Computed values

Crystal & Space group & Theory & Remark & Formation energy from the elements [eV/atom] \\
\hline
CaPbAg4Ge2S8 & P222 & DFT (r2SCAN) & - & -0.6 \\
CsMnO$_2$ & Fd$\bar{3}$m & hybrid DFT (HSE06) & doubtful: it includes the strain energy of another functional's geometry & -1.5 \\
Cs3SeO4F & I4/mcm & DFT (r2SCAN) & - & -1.9 \\
GaBiTe$_2$ & R$\bar{3}$m & MACE-MPA-0 (machine-learned potential) & - & -0.2 \\
HfTiAs & P$\bar{6}$2m & DFT (PBEsol) & - & -0.9 \\
TiCoCuNi & F$\bar{4}$3m & DFT (PBEsol) & - & -0.1 \\
Ge4Se3Te & Pm & rSCAN & doubtful: it includes the strain energy of another functional's geometry & -0.1 \\
C$_6$Cl$_2$P$_2$S$_4$ & P2$_1$/c & rVV10 & - & 0.1 \\
Sr$_3$Ag$_4$Si$_2$ & C2/m & PET-MAD-S 1.6 (machine-learned potential) & - & -0.3 \\
Mo2Co5Rh & Amm2 & DFT (r2SCAN) & doubtful: it includes the strain energy of another functional's geometry & 0.1 \\
Cr$_8$Ni & I4/mmm & PET-OMat-S (machine-learned potential) & - & 0.1 \\
Li$_2$HgSiSe$_3$Te & Cm & hybrid DFT (HSE06) & doubtful: it includes the strain energy of another functional's geometry & -0.8 \\
Zr$_4$CoNiGe$_2$Si$_2$ & Cm & PET-OMat-S (machine-learned potential) & - & -0.9 \\
ReNi4 & I4/m & optB86b-vdW & - & -0.1 \\
MgV$_2$Se$_4$ & C2/m & DFT (r2SCAN) & - & -1.0 \\
LiHfRhGe & F$\bar{4}$3m & RPA@r2SCAN & doubtful: it includes the strain energy of another functional's geometry & -0.7 \\